{"compound": "SiO2(101) (α-cristobalite, 4.9 Si–CH3 nm⁻²)", "system": "O atom (in CO2; bonded to C) of reacted CO2 (turned into C2H3O2 (with CH3 from the slab, on Si)), at a coverage of 0.61/nm²", "method": "r2SCAN ΔSCF on r2SCAN+rVV10 geometries", "remark": "its lab check passed, but had no case like this; other products may be lower", "O 1s XPS binding energy referred to the vacuum level of the surface before adsorption and calibrated to a single measured peak [eV]": 537.03, "O 1s BE shift from the substrate signal [eV]": 0.21, "initial-state component of the O 1s binding energy shift with respect to the substrate line [eV]": 0.04, "relaxation contribution to the O 1s chemical shift with respect to the substrate peak [eV]": 0.17}
{"compound": "AlMe3 adsorbed on bare Re(0001)", "system": "adsorbed without dissociation, 0.95/nm²", "method": "r2SCAN+rVV10", "E_def(surface) [eV]": 0.23, "energy cost of distorting the adsorbate from its free geometry to its adsorbed geometry [eV]": 1.02, "E_int between the deformed adsorbate and surface [eV]": -3.44, "non-local van der Waals contribution to the adsorption energy [eV]": -0.63}
{"compound": "Si(100)-(2×1), with one H on each dimer atom", "system": "Cl atom (bonded to Si of the surface) of reacted SnCl4 (split into Cl3Sn (on Si) and Cl (on Si)), coverage 0.85 per nm²", "method": "HSE06 ΔSCF on r2SCAN+rVV10 geometries", "remark": "not checked against measurements; other products may be lower", "ΔE_B(Cl 2p3/2) relative to Sn-bonded Cl in SnCl4 gas [eV]": -2.51}
{"compound": "amorphous oxide with a metal composition of In:Ga:Zn = 10:1:1", "system": "O atom (bonded to 3 In and 1 Ga at 2.06 to 2.27 Å), defect-free quenched configuration #3", "method": "LAK on r2SCAN geometries", "remark": "such values missed their lab check; a learned potential made the glass", "¹⁷O quadrupolar coupling constant C_Q [MHz]": -2.44}